First-principles data

cubic intermetallic Mo2Co [No. 225] by MACE-MPA-0 (machine-learned potential) (remark: doubtful: the cell is unstable against strain in DFT) -> second-order elastic constant C11 246.8 GPa, second-order elastic constant C12 200.4 GPa, second-order elastic constant C44 -13.90 GPa